Crystal & System & Method & Remark & Result \\
\hline
methylated amorphous SiO$_{2}$ with 2.8 Si-CH$_{3}$/nm² and 1.4 OH/nm² (model of SiOCH) & tetrakis(dimethylamido)titanium adsorbed, simulation cell cross-section 1.45 nm² & r2SCAN+rVV10 & one patch of a glass that a learned potential made; the slab may have a lower form & change in the surface-normal dipole moment per cell on adsorption, positive if its positive end is on the vacuum side 0.42 e Å; ZPVE contribution to the adsorption energy 0.05 eV; adsorption entropy from harmonic vibrational frequencies at 250 °C and 1 bar -218 J/(mol K) \\
W (110), bare & H2 adsorbed on a full inhibitor layer of acetic acid (bound by AcOH → C2H3O2* + ½ H2; 7.4 per nm²), simulation cell cross-section 1.48 nm² & r2SCAN+rVV10 & - & change in the surface-normal dipole moment per cell on adsorption, positive if its positive end is on the vacuum side 0.00 e Å; change in work function upon adsorption 0.00 eV; ZPVE contribution to the adsorption energy 0.04 eV; adsorption entropy from harmonic vibrational frequencies at 250 °C and 1 bar -59 J/(mol K) \\
β-Si$_{3}$N$_{4}$(0001) slab with coverages of 6.0 nm⁻² for Si-H and 6.0 nm⁻² for NH & aniline adsorbed, simulation cell cross-section 1.50 nm² & r2SCAN+rVV10 & - & change in the surface-normal dipole moment per cell on adsorption, positive if its positive end is on the vacuum side 0.21 e Å; ZPVE contribution to the adsorption energy 0.04 eV; adsorption entropy from harmonic vibrational frequencies at 250 °C and 1 bar -168 J/(mol K) \\
amorphous Al$_{2}$O$_{3}$ surface bearing 7.2 OH groups per nm² & pivalic acid adsorbed, simulation cell cross-section 1.11 nm² & r2SCAN+rVV10 & includes a surface proton's move; one patch of a glass that a learned potential made; the slab has a lower form & change in the surface-normal dipole moment per cell on adsorption, positive if its positive end is on the vacuum side 0.39 e Å; ZPVE contribution to the adsorption energy 0.01 eV; adsorption entropy from harmonic vibrational frequencies at 250 °C and 1 bar -199 J/(mol K) \\